First-principles data

Calculations on the reaction C10H23OSi* + H* → C10H24OSi at a full inhibitor layer of (dimethylamino)dimethyl(octyl)silane (bound by SiMe2(nOct)(NMe2) + H* → SiC10H23* + C2H7N; 0.7 per nm²) on methylated amorphous SiO2 (a model of SiOCH), with 2.8 Si-CH3 and 1.4 OH per nm² (1.45 nm² cell) with HSE06-D3(BJ)//r²SCAN+rVV10 (remark: r2SCAN+rVV10 missed its lab check on layers' densities and losses; crowded by its periodic images; from a constrained structure, not a true saddle; one patch of a glass that a learned potential made; the products lie above the transition state; the saddle may be that of another motion; the slab may have a lower form) yield an Ea of 5.83 eV.
With RPBE//r²SCAN+rVV10, we obtain for the reaction PCl3(g) → PCl2* + Cl* (dissociative adsorption) at the two atoms of one dimer (bare Si and bare Si) on Cl-terminated Si(001)-2×1 (except at the reaction site) (2.36 nm² cell) (remark: r2SCAN+rVV10 missed its lab check on barriers) an activation energy from the adsorbed state of -0.31 eV, a transition state energy ETS referenced to the non-interacting reactants of 0.09 eV, an Ea,rev of 1.53 eV and a largest energy rise from any state to any later state along the reaction coordinate of 0.41 eV.